Calculated properties

perovskite SrZrO3 with 2 Nd for Sr and 1 Sr vacancy in 8 formula units (lowest arrangement found, stress-free, space group Pm) was studied in DD-PBE0 on r2SCAN+rVV10 geometries (remark: not checked against measurements; 4f levels left out), where its calculated E_g equals 5.8 eV.